DFT results

Formula; Case; Theory; Shortest Ce bond length at the most stable site at the domain wall [Å]; Bader charge on Ce at the lowest-energy domain-wall site [e]; Minimum bond length at Ce in the domain where the defect is lowest in energy [Å]; Bader partial charge of the cerium atom in its preferred domain [e]
Ce substituting for Hf at the 180° domain wall on (010) in ferroelectric orthorhombic (Pca2_1) Hf0.5Zr0.5O2; tetragonal pattern preserved, polar layers aligned, layered cation ordering alternating along c, charge state 0, defect at (0, 0, 0) in the nonpolar parent cell, one defect per 53 Å² of wall area; r²SCAN+rVV10; 2.19; 2.42; 2.13; 2.41